DFT results

When In2Ba7Se6F8 in C2/m, no. 12 is calculated with DFT (r2SCAN), the incompressibility is 42 GPa.

We ran r²SCAN+U on K3U4O12 in R-3m and found that its net magnetic moment μ is 0.00 μB per atom.

We ran r²SCAN+rVV10 on HgMgSe2 in Pna21, no. 33 and found that its ratio of bulk modulus to shear modulus is 3.61, its longitudinal wave speed cL is 3.48 km/s, its S-wave velocity VS is 1.57 km/s, its mean sound velocity vm is 1.77 km/s, its Debye characteristic temperature is 174 K and its minimum lattice thermal conductivity is 0.40 W/m-K.

We ran DFT (r2SCAN) on Sr2NiPd3As4 in P-4m2 and found that its occupation n_3d per Ni atom is 8.9, its Ni 3d-band center vs. EF (occupied states) is -1.53 eV, its occupation n_4d per Pd atom is 9.3, its Pd 4d-band center vs. EF (occupied states) is -3.54 eV, its occupation n_4s per As atom is 1.7 and its As 4s-band center vs. EF (occupied states) is -11.32 eV.